Computed values

formula & case & theory & remark & free-surface minus interface segregation energy per solute atom (Rice-Wang, negative = embrittling), with the most stable site on either fracture surface [eV] & change in work of separation per unit area (solute at its most stable site on either fracture surface) [J m-2] & free-surface segregation energy ΔE$_{seg}$^FS in RhAl, relative to the solute on an interstitial bulk site, for the most stable site on either fracture surface (negative = segregation favored) [eV] \\
\hline
interstitial C at the Σ3 (111)[1-10] symmetric tilt grain boundary in CsCl-type RhAl & one solute atom per 0.61 nm² & r2SCAN & not checked against measurements; the fracture surfaces are metastable & -1.20 & -0.31 & -3.36 \\